1. cubic Dy2O3, Au in an interstitial position (Au(i)): DD-RSH-CAM (remark: a lower state may be missing; spin-orbit coupling matters here, and is left out; the carriers may be the host's own; less sure for a partly filled d or f shell; a charge may not be stable; the host's gap may be too wide; this method missed its lab check) E(+3/+4) - E_VBM 0.88 eV, E_CBM - E(+3/+4) 5.84 eV, E(+2/+3) - E_VBM 1.99 eV, E_CBM - E(+2/+3) 4.74 eV, E(+1/+2) - E_VBM 2.07 eV, E_CBM - E(+1/+2) 4.66 eV
2. (101)-oriented α-cristobalite SiO2 with a single-silanol surface concentration of 4.9 × 10¹⁴ cm⁻², O atom (in C9H22O4V; bonded to C and V; one of 3 alike) of the adsorbed product of the step O-H* + VO(OiPr)3 → O-V(OH)(OiPr)3*, surface coverage 0.61 nm⁻²: r2SCAN+rVV10 (remark: the product may have lower forms) internuclear distance of the oxygen-carbon bond 1.44 Å, internuclear distance of the oxygen-vanadium bond 1.74 Å, vertical offset Δz from the highest non-H atom of the pre-adsorption surface 2.1 Å
3. the reaction Ni(EtCp)2* → Ni(EtCp)* + (EtCp)* on Al/Ni-terminated NiAl(110) precovered with 7.3 CH3 per nm², 1.64 nm² cell: harmonic transition-state theory on rev-vdW-DF2 (remark: this method missed its lab check on clean surfaces' barriers; the barrier may be too high, as the path starts above the reactants' lowest state; a lower path, on which other bonds change too, may exist; may be too fast, as any rise to the separated fragments isn't counted) 200 °C forward rate constant, log10(k/s⁻¹) -14.1, 300 °C forward rate constant, log10(k/s⁻¹) -9.5, 400 °C forward rate constant, log10(k/s⁻¹) -6.2, log10 of the reactive sticking probability at 300 °C, assuming no blocking by the layer -22.2
4. OH adsorbed on Al/Rh-terminated RhAl(110) precovered with 8.9 O per nm², 1.01 nm² cell: rev-vdW-DF2 (remark: the surface itself rearranges; may include a further rebuilding of the surface) Bader net charge Q_ads -0.82 e, ΔΦ_ads 0.04 eV, highest unscaled harmonic adsorbate frequency ω_max 3817 cm^-1